Computed values

* Ni(tmeda)(CH3)Cl adsorbed on Al/Ni-terminated NiAl(110), tmeda: tetramethylethylenediamine: optB88-vdW//rev-vdW-DF2 (remark: the same calculation in rev-vdW-DF2 missed its lab check; a bond is so stretched that an adsorbate may be little more than its pieces) formation energy (reference states: Ni(s), CH4(g), NH3(g), HCl(g), H2(g)) 4.76 eV